DFT results

Task: estimate the HSE06 result for HfSnO4 (P2/c).
Answer: average volume per atom 12.1 Å^3/atom